r2SCAN predicts that an O atom (bonded to 2 In, 1 Ga and 1 Zn; 2.31 Å from the defect) at an O vacancy (charge +2; the missing O was bonded to 2 In, 1 Ga and 1 Zn; nearest metals Zn at 1.9 Å, Ga at 2.0 Å, In at 2.3 Å, In at 3.1 Å and In at 3.6 Å) in InGaZnO$_{4}$ (amorphous, low density, 5.24 g/cm³) (remark: such values missed their lab check; a learned potential made the glass; includes a lasting rearrangement of the glass) has an electric quadrupole coupling constant C_Q of the O-17 nucleus of -1.40 MHz and a quadrupolar asymmetry of 0.80.